Computed values

rubidium chromium oxide RbCr₃O₅ (No. 12) | hybrid DFT (HSE06) | magnitude of the largest Cr magnetic moment within atomic spheres: 2.48 μ_B